Simulation summary

Within DFT-PBEsol, the Sc-Hf-Zn-Cd compound ScHfZnCd [No. 99] (on the lattice of ScHfZnIn) is found to have a resistivity ρ at 300 K of 32.5 μΩ-cm.